* Cu2CN2 [I4/mmm, no. 139]: GGA-PBEsol (remark: doubtful: the gap is so narrow that the bands may be inverted) electron effective mass m* 0.68 m_0
* GeSi7 [R3m]: GFN1-xTB (tight binding) electron effective mass m* 0.34 m_0
* RbKAl2H8 [Cmmm, no. 65]: LDA electron effective mass m* 0.53 m_0
* CdMnSeTe [R3m, no. 160], +1% uniaxial strain along [0001]: GGA-PBEsol (remark: not the ground state; doubtful) electron effective mass m* 0.72 m_0